Task: estimate the PET-OMAD-S (machine-learned potential) result for Ga2AlB2Sb5 (R3m, no. 160).
Answer: shear modulus (Hill average) 32.19 GPa, Young's modulus (Hill average) 82.48 GPa, elastic constant C11 105.7 GPa, elastic constant C12 38.29 GPa, elastic constant C13 36.27 GPa and elastic constant C33 135.0 GPa